Simulation summary

crystal & symmetry & case & observed & functional & remark & net spin moment [μB per atom] \\
\hline
FePt₃ & No. 123 & - & FePt3 (disordered fcc, Fm-3m): saturation moment per atom = 1 μB (disordered by cold working, low temperature) & LDA & not the ground state & 0.85 \\
MgNiSn₂O₆ & No. 146 & - & - & MS0 & - & 0.20 \\
Fe₆CoPd₂Ni₃ & No. 99 & - & - & vdW-DF2 & - & 1.62 \\
CoAg & R-3m & at 8 GPa & - & HSE06 & - & 0.99 \\
CsTmS2 & P63/mmc & - & - & HSE06 & - & 0.50 \\
ordered Hf₀.₂₅Zr₀.₇₅CoPtIn & No. 215 & ↑↑↓↓ spin order & - & WC & - & 0.00 \\
Ni₂GeO₄ & No. 227 & under uniaxial strain of +3% in the [110] direction & - & r2SCANh & - & 0.57 \\
MnS2 & Fd-3m & - & - & LDA (VWN) & - & 0.95 \\